Computed values

compound; symmetry; functional; remark; result
Zn2Si2O3(BO3)2; No. 4; r2SCAN+rVV10; without LO-TO splitting; top optical phonon 1367 cm⁻¹
CaNiGa2; Cmcm; r2SCAN meta-GGA; -; "mean absorption of a small sphere in water from 700 to 1350 nm 6.0 μm² per μm³; mean absorption of a small sphere in water from 400 to 700 nm 20.9 μm² per μm³"